Computed values

[PBEsol] Fr₅CuO₂S [P4/mmm]: c33 = 43.71 GPa, c44 = 4.11 GPa, isotropic Poisson ratio (VRH) = 0.357, polycrystalline P-wave velocity = 2.222 km/s, speed of sound (shear waves, polycrystal) = 1.048 km/s, Debye temperature ΘD from the average sound velocity = 106.0 K
[TPSSh] CaMgSbH [P4/nmm], at the lattice parameters of CaMgBiH: calculated lowest direct bandgap = 1.584 eV
[PET-MAD-S 1.6+D3(BJ) (machine-learned potential)] LiNbRhIn [F-43m]: G_VRH = 60.08 GPa, Hill Young's modulus EH = 158.6 GPa, c11 = 196.3 GPa, c12 = 121.8 GPa, c44 = 82.82 GPa, isotropic Poisson ratio (VRH) = 0.320
[HSE06] Ca₂Ag₂SeTeF₂ [P4mm]: formation energy from the elements = -2.06 eV/atom